Relaxed structures from a DFT study of Mo on Si's site at the 90° Shockley partial in Si (Fd-3m)

They can include metastable forms and reference structures, such as a clean host or a free molecule. Learned potentials proposed many of the starting structures, and made any amorphous part.

The defect in the dipole's cell (MoSi575, net moment 2 μB), relaxed in r2SCAN:
576
Lattice="18.8602 -18.9094 0.0129 21.0645 18.9094 -0.0214 0 0 15.3992" pbc="T T T"
Si 21.823 -15.349 0.014
Si 21.735 -12.991 0.012
Si 17.281 -12.21 0.009
Si 23.92 -12.162 0.015
Si 10.546 -9.875 0.009
Si 17.259 -9.844 0.01
Si 23.899 -9.821 0.015
Si 19.486 -9.056 0.013
Si 19.521 -6.696 0.018
Si 26.132 -6.703 0.017
Si 8.261 -5.882 0.006
Si 15.072 -5.9 0.007
Si 21.749 -5.904 0.019
Si 28.342 -5.943 0.044
Si 15.173 -3.532 0.009
Si 21.861 -3.547 0.022
Si 3.678 -2.756 0.012
Si 17.449 -2.759 0.014
Si 24.098 -2.758 0.02
Si 17.746 -0.409 0.022
Si 24.336 -0.404 0.022
Si 1.072 0.396 0.011
Si 19.987 0.398 0.01
Si 20.261 2.748 0.017
Si 7.338 2.791 0.001
Si 26.989 2.751 0.019
Si 13.745 2.894 0.023
Si 29.328 3.389 0.012
Si 22.51 3.546 0.019
Si 15.956 3.601 0.015
Si 29.357 5.8 0.007
Si 16.018 5.936 0.014
Si 22.619 5.905 0.011
Si 31.599 6.629 -0.014
Si 18.228 6.709 0.009
Si 24.862 6.684 0.015
Si 11.645 9.062 -0.003
Si 18.25 9.056 0.005
Si 24.893 9.05 0.004
Si 13.854 9.813 0.027
Si 27.13 9.829 0.01
Si 20.457 9.85 -0.001
Si 20.422 12.206 -0.011
Si 27.105 12.205 -0.004
Si 22.631 12.997 -0.011
Si 22.534 15.356 -0.019
Si 28.406 -3.603 0.071
Si 30.608 -2.878 0.141
Si 3.34 -0.397 0.071
Si 7.627 0.428 0.069
Si 26.573 0.427 0.088
Si 13.835 12.143 0.056
Si 13.353 0.611 0.27
Si 31.049 -0.602 0.527
Si 11.137 0.615 1.258
Si 33.26 -0.596 1.593
Si 11.723 -3.425 1.807
Si 10.578 2.867 1.764
Si 16.307 -16.151 1.917
Si 18.511 -15.35 1.93
Si 18.415 -12.993 1.931
Si 25.022 -12.96 1.925
Si 13.89 -12.261 1.927
Si 20.624 -12.201 1.935
Si 13.891 -9.868 1.925
Si 20.596 -9.845 1.936
Si 27.188 -9.821 1.915
Si 16.132 -9.066 1.938
Si 29.407 -9.1 1.936
Si 9.432 -9.044 1.936
Si 22.804 -9.045 1.941
Si 29.408 -6.782 1.949
Si 16.169 -6.69 1.944
Si 22.835 -6.694 1.944
Si 9.437 -6.638 1.926
Si 18.416 -5.91 1.944
Si 25.05 -5.913 1.941
Si 11.69 -5.825 1.867
Si 4.834 -3.533 1.941
Si 33.738 -2.875 1.899
Si 20.776 -2.754 1.947
Si 14.062 -2.702 1.914
Si 23.259 0.407 1.942
Si 37.664 0.395 1.857
Si 4.071 2.761 1.928
Si 16.97 2.751 1.944
Si 23.605 2.753 1.946
Si 32.72 3.375 1.906
Si 19.196 3.545 1.945
Si 6.223 3.607 1.905
Si 12.712 3.729 1.927
Si 32.713 5.792 1.907
Si 19.3 5.9 1.935
Si 25.979 5.893 1.944
Si 12.735 6.036 1.937
Si 28.252 6.621 1.949
Si 14.953 6.731 1.94
Si 21.523 6.698 1.936
Si 8.341 6.766 1.867
Si 28.269 9.024 1.93
Si 14.959 9.057 1.947
Si 21.557 9.059 1.927
Si 17.155 9.847 1.928
Si 23.782 9.849 1.927
Si 17.119 12.191 1.917
Si 23.756 12.214 1.919
Si 19.309 12.992 1.913
Si 25.98 13.01 1.921
Si 19.207 15.343 1.895
Si 21.392 16.146 1.901
Si 21.05 18.502 1.893
Si 31.602 -6.022 2.015
Si 25.142 -3.562 1.951
Si 18.524 -3.547 1.951
Si 27.354 -2.79 1.983
Si 7.058 -2.704 1.952
Si 14.535 -0.373 2.017
Si 21.012 -0.398 1.955
Si 27.582 -0.432 1.986
Si 4.472 0.414 1.991
Si 16.756 0.397 1.973
Si 30.372 2.629 2.011
Si 25.89 3.528 1.961
Si 31.582 -3.701 2.07
Si 6.787 -0.338 2.103
Si 29.8 0.318 2.275
Si 11.237 -0.342 3.467
Si 34.236 0.333 3.606
Si 36.551 -0.416 3.744
Si 9.466 3.683 3.698
Si 15.06 -13.014 3.847
Si 26.09 -9.072 3.847
Si 12.777 -9.033 3.842
Si 12.795 -6.633 3.824
Si 34.813 -3.602 3.848
Si 10.662 -2.649 3.755
Si 1.081 0.403 3.818
Si 33.98 2.698 3.801
Si 13.686 2.783 3.835
Si 36.203 3.528 3.817
Si 9.45 6.008 3.769
Si 31.608 6.632 3.843
Si 18.241 9.036 3.848
Si 27.153 9.86 3.849
Si 20.415 12.196 3.838
Si 27.148 12.254 3.84
Si 16.021 12.962 3.848
Si 22.621 12.989 3.839
Si 22.519 15.346 3.826
Si 18.106 16.149 3.817
Si 19.638 -16.147 3.855
Si 21.825 -15.344 3.864
Si 21.73 -12.993 3.86
Si 17.284 -12.216 3.855
Si 23.923 -12.196 3.86
Si 10.548 -9.872 3.856
Si 17.262 -9.851 3.858
Si 23.89 -9.853 3.861
Si 19.488 -9.062 3.861
Si 19.524 -6.702 3.864
Si 26.096 -6.744 3.863
Si 28.31 -6.042 3.868
Si 15.058 -5.872 3.867
Si 21.748 -5.906 3.868
Si 8.325 -5.803 3.859
Si 28.335 -3.735 3.883
Si 21.853 -3.551 3.871
Si 15.133 -3.495 3.876
Si 8.312 -3.387 3.851
Si 3.654 -2.763 3.854
Si 24.079 -2.758 3.872
Si 17.428 -2.745 3.879
Si 3.319 -0.405 3.855
Si 17.718 -0.395 3.945
Si 24.291 -0.403 3.871
Si 13.435 0.425 3.91
Si 19.982 0.4 3.913
Si 26.506 0.379 3.867
Si 26.984 2.708 3.9
Si 20.269 2.75 3.873
Si 7.292 2.894 3.856
Si 15.905 3.546 3.865
Si 22.517 3.549 3.872
Si 29.355 5.82 3.906
Si 15.997 5.896 3.862
Si 22.627 5.912 3.861
Si 18.21 6.686 3.858
Si 24.871 6.699 3.864
Si 11.643 6.771 3.859
Si 11.641 9.09 3.867
Si 24.909 9.071 3.853
Si 13.861 9.808 3.877
Si 20.447 9.84 3.85
Si 13.849 12.129 3.901
Si 30.474 -2.883 4.003
Si 29.323 3.42 3.962
Si 7.7 0.603 4.121
Si 29.92 -0.63 4.486
Si 9.904 0.607 5.125
Si 27.734 -0.616 5.572
Si 10.443 2.851 5.631
Si 11.714 -3.434 5.741
Si 33.436 -0.425 5.654
Si 37.686 0.395 5.671
Si 8.355 6.748 5.72
Si 19.22 15.347 5.743
Si 21.092 18.511 5.722
Si 16.295 -16.155 5.767
Si 18.503 -15.357 5.781
Si 18.411 -12.998 5.784
Si 25.02 -12.944 5.799
Si 13.941 -12.206 5.774
Si 20.62 -12.208 5.787
Si 20.589 -9.852 5.789
Si 13.917 -9.83 5.766
Si 27.196 -9.828 5.768
Si 22.797 -9.06 5.786
Si 29.402 -9.064 5.802
Si 9.432 -9.046 5.783
Si 16.153 -9.048 5.781
Si 16.186 -6.681 5.782
Si 22.823 -6.713 5.793
Si 29.404 -6.742 5.814
Si 9.436 -6.644 5.782
Si 31.612 -6.01 5.831
Si 18.432 -5.905 5.789
Si 25.034 -5.942 5.789
Si 11.684 -5.831 5.763
Si 25.101 -3.606 5.798
Si 4.817 -3.548 5.772
Si 18.541 -3.547 5.793
Si 27.311 -2.895 5.792
Si 33.712 -2.79 5.757
Si 7.027 -2.707 5.767
Si 14.023 -2.696 5.825
Si 20.792 -2.75 5.8
Si 21.076 -0.401 5.823
Si 4.305 0.407 5.811
Si 23.318 0.406 5.822
Si 16.955 2.746 5.796
Si 4.072 2.773 5.777
Si 23.606 2.756 5.802
Si 19.189 3.54 5.794
Si 25.879 3.53 5.806
Si 32.861 3.508 5.763
Si 6.231 3.63 5.8
Si 12.656 3.584 5.761
Si 12.702 5.93 5.771
Si 19.296 5.899 5.786
Si 25.975 5.898 5.793
Si 32.785 5.882 5.762
Si 14.919 6.683 5.785
Si 21.522 6.693 5.785
Si 28.232 6.668 5.802
Si 14.945 9.019 5.792
Si 21.556 9.053 5.776
Si 28.26 9.053 5.781
Si 17.148 9.815 5.771
Si 23.779 9.843 5.776
Si 17.126 12.158 5.756
Si 23.749 12.207 5.765
Si 19.309 12.989 5.76
Si 25.972 12.997 5.763
Si 21.406 16.15 5.751
Si 31.591 -3.687 5.872
Si 6.518 -0.373 5.878
Si 16.593 0.405 5.868
Si 30.639 2.68 5.863
Si 14.269 -0.335 5.958
Si 31.257 0.373 6.095
Si 9.81 -0.373 7.311
Si 34.829 -3.636 7.648
Si 10.41 -2.68 7.597
Si 36.725 -0.41 7.634
Si 26.831 0.339 7.596
Si 34.52 0.374 7.557
Si 9.462 3.676 7.591
Si 9.44 5.999 7.647
Si 19.633 -16.149 7.709
Si 21.823 -15.348 7.715
Si 15.073 -12.995 7.705
Si 21.736 -12.99 7.713
Si 17.294 -12.201 7.711
Si 23.921 -12.16 7.715
Si 10.553 -9.861 7.71
Si 17.266 -9.835 7.712
Si 23.901 -9.818 7.714
Si 19.492 -9.05 7.715
Si 12.789 -9.05 7.693
Si 26.109 -9.037 7.694
Si 12.819 -6.665 7.674
Si 19.528 -6.689 7.72
Si 26.136 -6.697 7.712
Si 8.261 -5.881 7.706
Si 15.076 -5.895 7.709
Si 21.758 -5.898 7.721
Si 28.347 -5.929 7.738
Si 28.41 -3.584 7.743
Si 8.185 -3.508 7.695
Si 15.176 -3.529 7.712
Si 21.87 -3.539 7.728
Si 3.678 -2.755 7.712
Si 17.453 -2.756 7.719
Si 24.109 -2.748 7.724
Si 17.756 -0.407 7.734
Si 24.494 -0.408 7.686
Si 1.067 0.396 7.716
Si 20.002 0.397 7.73
Si 20.266 2.748 7.722
Si 27.047 2.705 7.692
Si 34.018 2.709 7.691
Si 7.336 2.792 7.701
Si 13.742 2.893 7.723
Si 29.352 3.442 7.729
Si 22.515 3.544 7.725
Si 36.226 3.55 7.687
Si 15.953 3.602 7.716
Si 29.368 5.837 7.71
Si 16.017 5.936 7.714
Si 22.62 5.904 7.714
Si 31.615 6.649 7.688
Si 11.643 6.745 7.692
Si 18.226 6.711 7.708
Si 24.863 6.684 7.716
Si 11.643 9.07 7.702
Si 18.25 9.058 7.702
Si 24.894 9.051 7.705
Si 13.859 9.803 7.714
Si 27.129 9.834 7.708
Si 20.456 9.853 7.699
Si 13.847 12.128 7.729
Si 20.422 12.208 7.689
Si 27.103 12.209 7.695
Si 16.031 12.937 7.673
Si 22.63 13.001 7.69
Si 22.534 15.359 7.683
Si 18.118 16.136 7.665
Si 30.624 -2.864 7.832
Si 3.337 -0.396 7.772
Si 7.622 0.428 7.768
Si 13.347 0.611 7.971
Si 31.158 -0.607 8.254
Si 11.132 0.615 8.958
Si 33.341 -0.615 9.306
Si 11.722 -3.424 9.507
Si 10.576 2.867 9.463
Si 16.314 -16.149 9.63
Si 18.517 -15.346 9.636
Si 18.42 -12.989 9.635
Si 25.024 -12.956 9.626
Si 13.903 -12.248 9.629
Si 20.628 -12.197 9.637
Si 13.899 -9.857 9.626
Si 20.602 -9.84 9.637
Si 27.19 -9.815 9.616
Si 16.138 -9.059 9.639
Si 29.403 -9.081 9.642
Si 9.434 -9.039 9.637
Si 22.811 -9.038 9.642
Si 16.175 -6.683 9.645
Si 22.847 -6.687 9.645
Si 9.437 -6.635 9.626
Si 18.424 -5.905 9.646
Si 25.067 -5.905 9.641
Si 11.69 -5.823 9.568
Si 4.832 -3.532 9.642
Si 33.776 -2.902 9.587
Si 14.061 -2.701 9.614
Si 21.089 -0.398 9.649
Si 23.382 0.39 9.621
Si 37.686 0.398 9.6
Si 23.635 2.745 9.638
Si 4.071 2.763 9.63
Si 16.969 2.754 9.645
Si 32.751 3.405 9.611
Si 19.195 3.548 9.644
Si 25.923 3.499 9.634
Si 6.223 3.61 9.605
Si 12.71 3.729 9.627
Si 32.73 5.814 9.609
Si 19.298 5.903 9.635
Si 25.993 5.876 9.628
Si 12.734 6.037 9.636
Si 28.254 6.638 9.649
Si 14.951 6.733 9.638
Si 21.522 6.701 9.635
Si 8.342 6.771 9.568
Si 28.269 9.035 9.63
Si 14.959 9.059 9.643
Si 21.556 9.061 9.627
Si 17.156 9.846 9.626
Si 23.781 9.851 9.626
Si 17.121 12.188 9.616
Si 23.755 12.215 9.619
Si 19.311 12.99 9.614
Si 25.98 13.011 9.621
Si 19.21 15.341 9.6
Si 21.394 16.146 9.606
Si 21.065 18.504 9.615
Si 29.408 -6.754 9.654
Si 31.623 -6.059 9.687
Si 31.63 -3.751 9.723
Si 25.162 -3.553 9.653
Si 18.534 -3.541 9.654
Si 27.388 -2.784 9.677
Si 7.057 -2.704 9.653
Si 20.79 -2.747 9.65
Si 14.531 -0.373 9.716
Si 27.702 -0.426 9.652
Si 4.471 0.415 9.694
Si 16.75 0.4 9.673
Si 30.418 2.678 9.707
Si 6.786 -0.338 9.804
Si 30.001 0.356 9.991
Si 11.234 -0.342 11.166
Si 34.192 0.306 11.357
Si 9.466 3.684 11.398
Si 12.778 -9.031 11.543
Si 26.106 -9.048 11.549
Si 12.796 -6.631 11.524
Si 10.661 -2.649 11.455
Si 36.526 -0.423 11.466
Si 1.091 0.406 11.535
Si 33.968 2.68 11.514
Si 13.685 2.782 11.533
Si 36.193 3.52 11.523
Si 9.449 6.008 11.469
Si 31.608 6.637 11.543
Si 24.877 6.689 11.55
Si 18.239 9.039 11.55
Si 24.911 9.065 11.546
Si 20.413 12.196 11.541
Si 27.148 12.254 11.542
Si 16.024 12.952 11.55
Si 22.62 12.988 11.541
Si 22.516 15.344 11.531
Si 18.103 16.145 11.522
Si 19.643 -16.144 11.56
Si 21.83 -15.338 11.566
Si 15.055 -13.021 11.551
Si 21.737 -12.986 11.562
Si 17.281 -12.218 11.558
Si 23.93 -12.184 11.561
Si 10.55 -9.87 11.557
Si 17.263 -9.852 11.559
Si 23.903 -9.836 11.562
Si 19.49 -9.061 11.562
Si 19.53 -6.7 11.565
Si 26.124 -6.711 11.567
Si 28.34 -5.98 11.589
Si 15.058 -5.87 11.566
Si 21.758 -5.901 11.568
Si 8.324 -5.802 11.56
Si 28.432 -3.644 11.591
Si 34.815 -3.617 11.557
Si 15.134 -3.493 11.575
Si 21.869 -3.545 11.572
Si 8.311 -3.387 11.551
Si 3.653 -2.765 11.557
Si 24.103 -2.756 11.574
Si 17.429 -2.743 11.576
Si 3.326 -0.405 11.563
Si 17.729 -0.394 11.631
Si 24.397 -0.413 11.58
Si 13.431 0.425 11.607
Si 20.001 0.398 11.587
Si 26.653 0.393 11.594
Si 20.275 2.75 11.565
Si 27.016 2.731 11.591
Si 7.292 2.894 11.556
Si 22.526 3.544 11.557
Si 15.903 3.551 11.564
Si 29.359 5.831 11.599
Si 15.995 5.902 11.563
Si 22.63 5.908 11.554
Si 18.209 6.688 11.558
Si 11.642 6.772 11.557
Si 11.641 9.092 11.565
Si 13.862 9.805 11.576
Si 20.446 9.84 11.551
Si 27.153 9.861 11.55
Si 13.851 12.125 11.6
Si 30.658 -2.861 11.65
Si 29.338 3.441 11.658
Si 7.701 0.603 11.821
Mo 29.113 -0.969 11.868
Si 9.905 0.607 12.825
Si 33.19 -0.47 13.328
Si 10.444 2.851 13.33
Si 11.713 -3.435 13.44
Si 37.67 0.389 13.378
Si 8.355 6.748 13.419
Si 21.083 18.509 13.428
Si 16.289 -16.16 13.47
Si 18.498 -15.358 13.482
Si 18.41 -12.999 13.484
Si 25.022 -12.943 13.498
Si 13.914 -12.234 13.473
Si 20.621 -12.205 13.487
Si 13.905 -9.85 13.465
Si 20.594 -9.848 13.489
Si 27.196 -9.829 13.468
Si 16.143 -9.059 13.48
Si 29.4 -9.066 13.499
Si 9.431 -9.048 13.484
Si 22.804 -9.05 13.486
Si 16.18 -6.689 13.48
Si 22.835 -6.7 13.494
Si 29.407 -6.743 13.522
Si 9.435 -6.646 13.482
Si 31.614 -6.027 13.539
Si 18.427 -5.91 13.487
Si 25.052 -5.922 13.493
Si 11.683 -5.832 13.462
Si 18.539 -3.551 13.489
Si 25.145 -3.579 13.492
Si 4.818 -3.55 13.473
Si 20.791 -2.751 13.493
Si 27.368 -2.82 13.532
Si 33.704 -2.796 13.458
Si 7.027 -2.708 13.467
Si 14.022 -2.696 13.523
Si 21.074 -0.401 13.499
Si 4.313 0.408 13.513
Si 23.315 0.408 13.487
Si 30.57 2.543 13.529
Si 16.957 2.747 13.491
Si 4.076 2.773 13.478
Si 23.603 2.759 13.492
Si 32.794 3.443 13.462
Si 19.191 3.539 13.486
Si 25.873 3.538 13.492
Si 6.233 3.631 13.5
Si 12.658 3.583 13.46
Si 32.753 5.834 13.461
Si 12.703 5.928 13.468
Si 19.297 5.899 13.482
Si 25.973 5.902 13.486
Si 14.918 6.689 13.488
Si 21.524 6.69 13.479
Si 28.233 6.662 13.501
Si 14.941 9.027 13.499
Si 28.26 9.048 13.483
Si 21.556 9.051 13.473
Si 17.146 9.816 13.475
Si 23.781 9.837 13.472
Si 17.121 12.158 13.465
Si 23.751 12.202 13.463
Si 19.305 12.988 13.463
Si 25.973 12.995 13.465
Si 19.21 15.345 13.45
Si 21.398 16.148 13.455
Si 31.598 -3.716 13.584
Si 27.596 -0.476 13.637
Si 6.523 -0.373 13.58
Si 30.82 0.12 13.57
Si 16.594 0.405 13.555
Si 14.269 -0.335 13.652
Si 9.814 -0.373 15.011
Si 34.395 0.341 15.191
Si 10.411 -2.681 15.296
Si 36.64 -0.415 15.305
Si 9.463 3.675 15.29
Si 9.441 5.998 15.346
Si 19.634 -16.15 15.406
Si 15.058 -13.01 15.401
Si 12.782 -9.06 15.392
Si 26.106 -9.041 15.394
Si 12.815 -6.672 15.373
Si 34.803 -3.63 15.365
Si 8.187 -3.509 15.395
Si 33.984 2.684 15.378
Si 36.198 3.534 15.382
Si 11.646 6.74 15.387
Si 16.021 12.944 15.38
Si 18.096 16.138 15.368
